2H-tungsten diselenide, (P_Se–Nb_W) defect complex, 2H polytype, at the measured lattice, charge 0, Cs symmetry, local vibrational mode: the highest of 3; HSE06 hybrid DFT; harmonic wavenumber ν̃: 385 1/cm
hydroxylated α-Al2O3(0001), with 5.1 terminal OH and 5.1 bridging OH per nm², C atom (bonded to 2 H, O and C) of intact adsorbed EtOH, coverage 0.73 per nm²; PBEsol ΔSCF on r2SCAN+rVV10 geometries (remark: not checked against measurements; a bond of the surface opens); C 1s core-level shift (CLS) vs. gas-phase EtOH C bonded to 2 H, O and C: 0.81 eV
rhombohedral antimony telluride (R3̄m, #166), point defect Re_Sb; HSE06 hybrid DFT (remark: a charge may not be stable; this method missed its lab check); lower limit of the stable charge states: -1 e
Ni₂Al₃ (P3̄m1, #164), Os solute, rich limits from the elemental reference phases or the onset of spontaneous vacancy formation, neglecting secondary compound phases; RPBE on r2SCAN geometries (remark: the same calculation in r2SCAN missed its lab check; this route is in doubt); equilibrium activation energy for diffusion by the Al vacancy mechanism, relative to its most stable site (Ni-rich limit): 3.22 eV; equilibrium Ea for Al-vacancy-assisted diffusion from the ground-state site, Al-rich: 6.70 eV